compound, space group, theory, remark, result
Rb2Sn2O3, R-3m, G0W0 with the Wannier-Mott model (from r2SCAN), with the Wannier-Mott model standing in for that equation, calculated optical energy gap from BSE on top of G0W0 2.44 eV
celestine (SrSO4), Pnma, G0W0 with the Bethe-Salpeter equation (from r2SCAN), -, calculated optical energy gap from BSE on top of G0W0 8.76 eV; lowest G₀W₀-BSE excitation energy at Q = 0 8.84 eV; calculated binding energy of the exciton associated with the optical gap 0.88 eV